compound, symmetry, theory, maximum squared thickness-shear coupling factor [%], largest effective transverse piezoelectric coefficient of a clamped film [C/m²], max. energy harvesting FoM [GPa]
cubic HoPtSb, "F-43m, cubic", r2SCAN meta-GGA, 1.2, 0.39, 0.86
Ga3AsTe2Se, Cm, r²SCAN+rVV10 and r²SCAN, 0.9, 0.12, 0.13